BiIn2Ni3 (P-6m2)
functional: BEEF-vdW
remark: doubtful
density of states within about 0.2 eV of the Fermi energy: 0.474 states/eV per atom

WNbSSe3 (P3m1), +1.6% equibiaxial strain in (0001)
functional: LDA
density of states within about 0.2 eV of the Fermi energy: 0.529 states/eV per atom

NiPt2YB (P4/mmm)
functional: r2SCAN+rVV10
density of states within about 0.2 eV of the Fermi energy: 0.595 states/eV per atom

TaHfF6 (Fm-3m)
functional: LDA
remark: doubtful: a missing or small moment may come from starting with too little spin, or none
density of states within about 0.2 eV of the Fermi energy: 0.922 states/eV per atom